Calculated properties

Formula; Space group; Theory; Log moment slope with log volume; Hydrostatic bulk modulus [GPa]
hexagonal intermetallic TaNi₇; P-6m2; DFT-r2SCAN; 4.08; 228